Simulation summary

We ran HSEsol on a (100)-cut slab of Ru2YbSi2 (thickness: approx. 8 Å) and found that its calculated electronic band gap is 0.00 eV.
We ran HSE06 on ZnAl2O4 spinel [Fd-3m] and found that its calculated electronic band gap is 5.98 eV.
We ran HSE06 on a tetragonal AuZr3(110) slab [#123] (6.8 Å thick) and found that its calculated electronic band gap is 0.00 eV. Experiment gives bulk AuZr3 (Pm-3n) a band gap of 0 eV (a metal, no gap).
We ran PBEsol on Pb2GeSe3 [C2/m] and found that its calculated electronic band gap is 0.00 eV.
We ran LDA on a tetragonal Cu2CoSc3(101) slab [#123] (9.0 Å thick) and found that its calculated electronic band gap is 0.00 eV.
We ran HLE17 on rhombohedral In4HgP4S [#160] and found that its calculated electronic band gap is 0.82 eV.
We ran HSE06 on monoclinic AlCa2F8 [#12] and found that its calculated electronic band gap is 0.00 eV.
We ran PBEsol on orthorhombic AgAsSe [#62] and found that its calculated electronic band gap is 0.00 eV.
When an orthorhombic VMnSb2O8(010) slab [#65] (9.8 Å thick) is calculated with HSE06 (remark: doubtful), the calculated electronic band gap is 1.17 eV.
When monoclinic PbSn2Sr3Ba3Ge3 [#5] is calculated with HSE06, the calculated electronic band gap is 0.00 eV.
We ran HSE06 on an orthorhombic La3B2N4(100) slab [#71] (3.6 Å thick) and found that its calculated electronic band gap is 0.00 eV.
We ran HSE06 on a monoclinic Ni4PdFe(110) slab [#12] (9.6 Å thick) and found that its calculated electronic band gap is 0.00 eV.